Crystal; Space group; Theory; Atomic volume [Å3/atom]
W3Co2Ni; P-3m1, no. 164; DFT (PBE); 13.3